{"formula": "rhombohedral ZnSc2TiO6", "sg": "R3, rhombohedral", "xc": "DFT (LDA)", "volume per atom [Å³ per atom]": 10.6}